compound & space group & theory & net magnetic moment μ [μB per atom] \\
\hline
MgCu3LiSi2S7 & Cc, No. 9 & DFT (r2SCAN) & 0.00 \\